Simulation summary

[DFT-PBEsol] Pb2HgSnSe4 (P2/m): Debye temperature ΘD from the average sound velocity = 169.1 K
[DFT (r2SCAN)] Mg2SrO3 (No. 164): Debye temperature ΘD from the average sound velocity = 622.8 K
[DFT-PBEsol] In4GaAsSb4 (No. 160): Debye temperature ΘD from the average sound velocity = 209.0 K
[PET-MAD-S 1.6 (machine-learned potential)] In2Ga4PAs5 (No. 25): Debye temperature ΘD from the average sound velocity = 299.8 K
[DFT-PBEsol] NaInAs2O7 (No. 5): Debye temperature ΘD from the average sound velocity = 401.9 K
[hybrid DFT (HSE06)] Ni2SnSb (No. 187): Debye temperature ΘD from the average sound velocity = 314.3 K
[DFT-PBEsol] Ag2PbSeTe2 (Cmc21): Debye temperature ΘD from the average sound velocity = 98.28 K
[DFT (LDA)] Al2SiTe (I-42d): Debye temperature ΘD from the average sound velocity = 335.9 K
[DFT-PBEsol] RuSbAs (Pmn21): Debye temperature ΘD from the average sound velocity = 411.0 K
[DFT-PBEsol] Au2CdSiS4 (No. 31): Debye temperature ΘD from the average sound velocity = 173.3 K
[DFT-PBEsol] Ta2Ti (No. 139): Debye temperature ΘD from the average sound velocity = 232.0 K
[hybrid DFT (HSE06)] MgCu2Ga (No. 123): Debye temperature ΘD from the average sound velocity = 336.0 K
[DFT-PBEsol] Na2ScO6I (R-3): Debye temperature ΘD from the average sound velocity = 558.8 K
[HISS] BaSrSbI (No. 160): Debye temperature ΘD from the average sound velocity = 158.9 K
[DFT-PBEsol] SrBePH (No. 156): Debye temperature ΘD from the average sound velocity = 532.2 K
[DFT-PBEsol] WIr2Ga (No. 123): Debye temperature ΘD from the average sound velocity = 367.2 K
[DFT-PBEsol] CsKZn2P2 (No. 164): Debye temperature ΘD from the average sound velocity = 295.1 K
[DFT-PBEsol] NbRu7 (No. 35): Debye temperature ΘD from the average sound velocity = 534.9 K
[DFT (r2SCAN)] PtP2 (C2/c): Debye temperature ΘD from the average sound velocity = 405.3 K
[SevenNet-0 (machine-learned potential)] Ba2SrSnO (No. 123): Debye temperature ΘD from the average sound velocity = 196.8 K
[DFT-PBEsol] Ni3V2O8 (nickel orthovanadate) (No. 2): Debye temperature ΘD from the average sound velocity = 395.0 K
[optB88-vdW] RbLi2AsBr6 (R-3): Debye temperature ΘD from the average sound velocity = 164.7 K
[DFT-PBEsol] TiCoSi (No. 62): Debye temperature ΘD from the average sound velocity = 606.9 K
[DFT-PBEsol] Ta2Nb3 (No. 69): Debye temperature ΘD from the average sound velocity = 250.4 K [experiment: Nb0.6Ta0.4 (alloy, Im-3m): Debye temperature 260 K]
[PBEsol+D3] SrPH (No. 160): Debye temperature ΘD from the average sound velocity = 339.9 K
[DFT-PBEsol] Sc3GeSe2 (No. 71): Debye temperature ΘD from the average sound velocity = 402.3 K
[hybrid DFT (HSE06)] Nb3MoRu2 (Cmmm): Debye temperature ΘD from the average sound velocity = 448.4 K
[DFT-PBEsol] Cu2In2SeSTe2 (No. 5): Debye temperature ΘD from the average sound velocity = 219.4 K
[hybrid DFT (HSE06)] Nb2CuSi2 (No. 71): Debye temperature ΘD from the average sound velocity = 545.4 K
[PET-OMat-S (machine-learned potential)] In4GaAsP4 (Imm2): Debye temperature ΘD from the average sound velocity = 294.6 K
[DFT-PBEsol] Rh2NiAl (No. 123): Debye temperature ΘD from the average sound velocity = 437.0 K
[DFT (r2SCAN)] Pt2SeS (No. 69): Debye temperature ΘD from the average sound velocity = 208.2 K